DFT results

crystal  system  method  shortest Pt–S bond length, q = 0 [angstrom]
2H-molybdenum(IV) sulfide  Pt at an interstitial site (Ptᵢ)  HSE06  2.18